| compound | space group | case | functional | remark | result |
|---|---|---|---|---|---|
| rhombohedral ordered Ba₀.₈Ca₀.₂Te | R3̄m | - | PET-OMat-S (machine-learned potential) | - | elastic modulus C44 23.14 GPa; VRH Poisson's ratio 0.260; polycrystalline longitudinal elastic wave velocity v_l 3.268 km/s; S-wave velocity of the polycrystalline material 1.861 km/s; θ_D^el 177.2 K |
| cubic W₂CrMn | Fm3̄m | at the lattice parameters of V₂CrMn | r²SCAN | - | net magnetic moment μ 0.0 μB per atom |
| orthorhombic Nb₄Mn₃Fe | Pmmm | biaxial ε_∥ = +1.6%, (010) plane | GGA-PBEsol | - | lattice parameter a 3.080 Å; lattice parameter b 4.205 Å; c 8.669 Å; theoretical density 8.759 g/cm3; average nearest-neighbor distance ⟨d_NN⟩ 2.606 Å; smallest first-neighbour distance of manganese 2.606 Å |
| trigonal Sr₃MgFe₂O₉ | P3̄m1 | under biaxial strain of -4.5% in the (0001) plane, other dimensions fixed | GGA-PBEsol | - | directional harmonic mean hole mass ⟨1/m_h*⟩⁻¹ 1.108 m₀; maximum spin magnetic moment on a single atom 2.154 μB; strain energy E_s 61.57 meV atom⁻¹; direction-averaged in-plane stress σ_ip (positive for tension) -21.33 GPa |
| C6H11NO2 | Pna21 | at 4 GPa | rVV10 | - | volume 7 A^3/atom |
| Pt2CoPdNi4Si4 | Amm2 | -1% biaxial strain in the (001) plane | HSE06 | - | mean density of states in a window of roughly ±0.4 eV centred on E_F 0.186 states/eV per atom; strain energy E_s 2.538 meV atom⁻¹; direction-averaged in-plane stress σ_ip (positive for tension) -3.481 GPa |
| orthorhombic Ag₂Li₂TiS₄ | Aem2 | - | r²SCAN | - | directional harmonic mean hole mass ⟨1/m_h*⟩⁻¹ 1.007 m₀ |
| rhombohedral LiCrSe₂ | R3̄m | - | PET-OMat-S (machine-learned potential) | - | enthalpy of formation -0.8 eV per atom |
| rhombohedral Ba₂ZnSeO₆ | R3̄m | - | HSE06 | - | theoretical density 6.488 g/cm3; average nearest-neighbor distance ⟨d_NN⟩ 2.042 Å; lattice parameter a 5.704 Å; c 28.07 Å; average of the 6 shortest interatomic distances from the Se site 1.806 Å |
| monoclinic MgBH₅ | C2/c | - | HSE06 | - | volume 9 A^3/atom |
| orthorhombic Ti₂Ni₇ | Fmmm | - | EAM (force field) | - | frequency of the lowest Γ-point optical mode (negative values denote imaginary frequencies) 74.18 cm⁻¹ |
| triclinic C₇H₅Br₂NO₂ | P1̄ | under uniaxial strain of -2% in the [001] direction | optB88-vdW | - | directional harmonic mean hole mass ⟨1/m_h*⟩⁻¹ 2.871 m₀ |
| tetragonal SnCd₃SSe₃ | I4mm | - | GGA-PBEsol | - | reflectivity R(λ = 589 nm) 39.20 %; n at 589 nm 3.298; extinction coefficient k at 589 nm 1.796; n at 193 nm 1.186; extinction coefficient k at 193 nm 1.810 |
| hexagonal UPd₂Sn₃ | P6/mmm | - | GGA-PBEsol | not the ground state | net magnetic moment μ 0.5 μB per atom |
| R-phase bismuth ferrite | - | under biaxial strain of +2% in the (112̄0) plane, other dimensions fixed | HSE06 | doubtful: the k-points may have missed a band edge, or a crossing of bands | calculated E_g 3.6 eV |
| trigonal MgMn₂O₈ | P3̄m1 | - | PET-OMat-S+D3(BJ) (machine-learned potential) | - | frequency of the lowest Γ-point optical mode (negative values denote imaginary frequencies) -60.94 cm⁻¹ |
| V2Ir3Zn | P4/mmm | at 4.5 GPa | GGA-PBEsol | - | mean density of states in a window of roughly ±0.2 eV centred on E_F 0.876 states/eV per atom |
| Zr2Hf2Ge3 | C2/m | - | PET-OMAD-S (machine-learned potential) | - | bulk elastic modulus 94 GPa |
| orthorhombic ZrMo₃S₈ | Imm2 | under biaxial strain of +2% in the (010) plane, other dimensions fixed | r2SCAN+D3(BJ) | - | strain energy E_s 11.32 meV atom⁻¹; direction-averaged in-plane stress σ_ip (positive for tension) 4.793 GPa |
| hexagonal NiZn₂In | P6₃/mmc | - | OFR2 | - | volume 15 A^3/atom |
| tetragonal HfMn₂P₂ | I4/mmm | - | PBEsol+DMFT | - | highest long-lived on-site d-electron moment in the paramagnetic (PM) phase 0.307 μB; largest instantaneous d-shell magnetic moment 1.826 μB; mass enhancement m*/m 1.330 |
| trigonal NaLiZrF₆ | P312 | at the lattice parameters of NaLiTiF₆ | GGA-PBEsol | doubtful | average electron effective mass 5.22 m₀ |
| tetragonal Ru₄Ga | I4/m | - | GGA-PBEsol | - | mean density of states in a window of roughly ±0.2 eV centred on E_F 1.212 states/eV per atom |
| monoclinic Sr₂SnTe₅ | Cm | - | HSE06 | - | mean density of states in a window of roughly ±0.2 eV centred on E_F 0.076 states/eV per atom |